First-principles data

When a substitutional Re impurity at the Ga site in gallium(III) phosphide (total magnetization (μB): 0 for q = 0, 1 for q = -1) is calculated with DD-r2SCAN (remark: such values missed their lab check), the emission width at 0 K (electron capture at charge 0) is 0.13 eV and the emission width at 0 K (hole capture at charge -1) is 0.14 eV.
We ran DD-r2SCAN on a complex of a substitutional C impurity at the O site and a substitutional Sn impurity at the Hf site in monoclinic hafnia (space group P2₁/c) (3-fold Hf-coordinated O site, mean distance 2.08 Å, total magnetic moment 1 μB for q = +3 and 0 μB for q = +2) (remark: it has rearranged away from the named sites; one charge is never the lowest (negative U); such values missed their lab check) and found that its emission width at 0 K (electron capture at charge +3) is 0.62 eV.
We ran hybrid DFT (HSE06) on interstitial C next to interstitial H in C (space group Fd-3m) (net spin 1 μB at charge 0 and 0 μB at charge -1) (remark: such values missed their lab check) and found that its emission width at 0 K (electron capture at charge 0) is 0.17 eV and its emission width at 0 K (hole capture at charge -1) is 0.18 eV.
We ran hybrid DFT (HSE06) on a complex of a vacancy on the Si sublattice and interstitial H in α-quartz silicon dioxide (spin moment 1 μB at q = 0, 0 μB at q = -1, metastable structure at q = 0 and -1) (remark: such values missed their lab check) and found that its emission width at 0 K (electron capture at charge 0) is 0.66 eV and its emission width at 0 K (hole capture at charge -1) is 0.62 eV.
When a complex of a substitutional Pt impurity and a substitutional S impurity in silicon (total magnetization (μB): 1 for q = +1, 2 for q = 0) is calculated with HISS (remark: the spin is unsure; such values missed their lab check), the emission width at 0 K (electron capture at charge +1) is 0.13 eV and the emission width at 0 K (hole capture at charge 0) is 0.13 eV.
When P on Ge's site next to a vacancy of Ge in diamond-cubic Ge (space group Fd-3m) (net spin 0 μB at charge -1 and 1 μB at charge -2) is calculated with DD-r2SCAN (remark: the spin is unsure; depends on the cell's size; such values missed their lab check), the emission width at 0 K (electron capture at charge -1) is 0.06 eV and the emission width at 0 K (hole capture at charge -2) is 0.04 eV.
We ran hybrid DFT (HSE06) on Ta on Al's site in wurtzite AlN (space group P63mc) (net spin 1 μB at charge +1 and 2 μB at charge 0) (remark: such values missed their lab check) and found that its emission width at 0 K (electron capture at charge +1) is 0.47 eV and its emission width at 0 K (hole capture at charge 0) is 0.48 eV.
We ran hybrid DFT (HSE06) on a complex of a substitutional Zr impurity at the Ga site and a vacancy on the O sublattice in monoclinic gallium(III) oxide (with the Ga site 6-coordinated by O (⟨d⟩ = 2.00 Å) and the O site 3-coordinated by Ga (⟨d⟩ = 1.87 Å), net spin moment 0 μ_B at q = +1, 1 μ_B at q = 0) (remark: the pair isn't bound at some charges; the host also self-traps holes; such values missed their lab check) and found that its emission width at 0 K (hole capture at charge 0) is 0.48 eV.
When interstitial H in fluorite calcium fluoride (total magnetization (μB): 1 for q = 0, 0 for q = -1) is calculated with DFT (r2SCAN) (remark: one charge is never the lowest (negative U); such values missed their lab check), the emission width at 0 K (electron capture at charge 0) is 0.70 eV and the emission width at 0 K (hole capture at charge -1) is 0.72 eV.
When a substitutional In impurity at the Al site in corundum (aluminum oxide) (total magnetization (μB): 1 for q = -1, 0 for q = -2) is calculated with DD-r2SCAN (remark: one charge is never the lowest (negative U); such values missed their lab check), the emission width at 0 K (hole capture at charge -2) is 0.69 eV.
We ran DD-r2SCAN on a native O interstitial in tetragonal rutile stannic oxide (total magnetization (μB): 1 for q = +1, 0 for q = 0) (remark: such values missed their lab check) and found that its emission width at 0 K (electron capture at charge +1) is 0.56 eV.
We ran hybrid DFT (HSE06) on a complex of a substitutional B impurity at the C site and a vacancy on the C sublattice in 4H-silicon carbide (kk configuration on C sites, total magnetic moment 1 μ_B for q = 0 and 0 μ_B for q = -1) (remark: such values missed their lab check) and found that its emission width at 0 K (hole capture at charge -1) is 0.41 eV.
We ran DFT (r2SCAN) on a substitutional Ti impurity at the W site in 2H-tungsten diselenide (total magnetization (μB): 0 for q = 0, 1 for q = -1) (remark: the spin is unsure; such values missed their lab check) and found that its emission width at 0 K (electron capture at charge 0) is 0.03 eV and its emission width at 0 K (hole capture at charge -1) is 0.03 eV.
When N on O's site in HfZrO4 (space group Pc) (on the O site with 2 Hf + 2 Zr neighbours at a mean 2.19 Å, net spin 0 μB at charge +5 and 1 μB at charge +4, in a metastable form at charge +5) is calculated with DD-r2SCAN (remark: it has rearranged away from the named sites; a lower electronic state was found; one charge is never the lowest (negative U); an unsure charge correction; a lower structure may be missing; such values missed their lab check), the emission width at 0 K (electron capture at charge +5) is 0.59 eV.
We ran DD-r2SCAN on a complex of a substitutional Al impurity at the Si site and antisite Si on the N sublattice in beta-silicon nitride (N sublattice position coordinated by 3 Si atoms, mean separation 1.73 Å, total spin magnetization 0 μB (charge state 0), 1 μB (charge state -1), metastable state of the -1 defect) (remark: one charge is never the lowest (negative U); the pair isn't bound at some charges; such values missed their lab check) and found that its emission width at 0 K (electron capture at charge 0) is 0.50 eV and its emission width at 0 K (hole capture at charge -1) is 0.43 eV.
When a complex of a substitutional Ca impurity at the Ga site and a substitutional P impurity at the N site in gallium(III) nitride (net magnetization 1 μB (q = +2), 0 μB (q = +1), metastable geometry for q = +1) is calculated with hybrid DFT (HSE06) (remark: it has rearranged away from the named sites; one charge is never the lowest (negative U); such values missed their lab check), the emission width at 0 K (electron capture at charge +2) is 0.40 eV.